Q: What does DFT-HSE06 give for tetragonal WSrO₄ in I4₁/amd?
A: The theoretical minimum direct energy gap is 6.163 eV, the G_VRH is 23.55 GPa, the aggregate Young's modulus Y (VRH) is 62.94 GPa, the elastic modulus C11 is 123.5 GPa, the elastic modulus C12 is 21.39 GPa and the elastic modulus C13 is 37.99 GPa.

Q: What does SCAN give for tetragonal Pb₄SnS₂Te₃ in I4mm?
A: The theoretical minimum direct energy gap is 0.230 eV.

Task: estimate the DD-r2SCANH result for cubic TiCaF₆ in Fm3̄m.
Answer: theoretical minimum direct energy gap 10.78 eV

Q: What does SCAN give for triclinic Ti₂CaO₅ in P1̄ (keeping the CaGe₂O₅ lattice)?
A: The theoretical minimum direct energy gap is 3.419 eV.

Task: estimate the HSEsol result for trigonal AgLaSeSO₈ in P3m1 ((0001)-plane biaxial strain: -2.4%).
Answer: theoretical minimum direct energy gap 4.933 eV

Q: What does vdW-DF-cx give for rhombohedral NaCl₃ in R3̄m?
A: The theoretical minimum direct energy gap is 2.120 eV.

Q: What does r2SCANh give for trigonal Zn₄Cd₂S₅Se in P3m1?
A: The theoretical minimum direct energy gap is 1.680 eV.

Task: estimate the mTASK result for tetragonal In₂Al₃As₄Bi in I4̄m2.
Answer: theoretical minimum direct energy gap 1.556 eV

Q: What does DFT-HSE06 give for cubic AgBC₄N₄ in P4̄3m ((001)-plane biaxial strain: -0.8%)?
A: The theoretical minimum direct energy gap is 6.145 eV, the median optical transition energy is 10.44 eV, the E_strained − E_unstrained is 0.164 meV per atom and the mean biaxial stress (tension positive) is -0.100 GPa.

Q: What does DD-PBE0 give for trigonal AlGaPAs in P3m1 ((0001)-plane biaxial strain: -1.5%)?
A: The theoretical minimum direct energy gap is 1.861 eV.

Task: estimate the DFT-r2SCAN result for CaSiCl6 in R-3.
Answer: theoretical minimum direct energy gap 4.001 eV

Q: What does mBJ give for monoclinic Al₂GaInBAs₅ in Cm?
A: The theoretical minimum direct energy gap is 1.073 eV.

Q: What does HSE06+D3 give for trigonal CaAt₂ in P3̄m1?
A: The theoretical minimum direct energy gap is 3.911 eV, the G_VRH is 5.28 GPa, the aggregate Young's modulus Y (VRH) is 13.36 GPa, the elastic modulus C11 is 26.47 GPa, the elastic modulus C12 is 6.90 GPa and the elastic modulus C13 is 4.05 GPa.

Task: estimate the DFT-HSE06 result for rhombohedral Tl₂BaSe₂O₈ in R3̄m.
Answer: theoretical minimum direct energy gap 5.676 eV, G_VRH 4.25 GPa, aggregate Young's modulus Y (VRH) 12.02 GPa, elastic modulus C11 32.09 GPa, elastic modulus C12 30.00 GPa and elastic modulus C13 13.83 GPa

Q: What does DD-r2SCANH give for monoclinic LiRbTeBr₄Cl₂ in C2?
A: The theoretical minimum direct energy gap is 4.363 eV.

Task: estimate the vdW-DF2 result for orthorhombic TiSe₃ in Cmcm ((010)-plane biaxial strain: +2.4%) (remark: doubtful: the gap is so narrow that the bands may be crossed or inverted).
Answer: theoretical minimum direct energy gap 0.159 eV

Task: estimate the DFT-r2SCAN result for triclinic C₁₆Co₂F₂₄S₈ in P1̄.
Answer: theoretical minimum direct energy gap 0.776 eV

Q: What does DD-r2SCANH give for C8H32N4O16P4 in I-4?
A: The theoretical minimum direct energy gap is 10.19 eV.

Task: estimate the DFT-HSE06 result for orthorhombic TaAuAgLiTe₄ in P222.
Answer: theoretical minimum direct energy gap 1.698 eV

Q: What does HSE06@PBE give for monoclinic TaBiPb₂O₆ in C2/m ((100)-plane biaxial strain: -1%)?
A: The theoretical minimum direct energy gap is 3.228 eV.

Task: estimate the DFT-HSE06 result for rhombohedral Be₅Cd₃Te₈ in R3m.
Answer: theoretical minimum direct energy gap 2.008 eV

Task: estimate the DFT-HSE06 result for orthorhombic CdSr₂Sb₂ in Cmc2₁.
Answer: theoretical minimum direct energy gap 1.260 eV

Q: What does rMGGAC give for monoclinic C₂H₆Zn in P2₁/c?
A: The theoretical minimum direct energy gap is 5.200 eV.

Task: estimate the r2SCAN+D3(BJ) result for triclinic C₆H₁₆B₂Cl₄N₂ in P1̄ ((001)-plane biaxial strain: +1.5%).
Answer: theoretical minimum direct energy gap 6.535 eV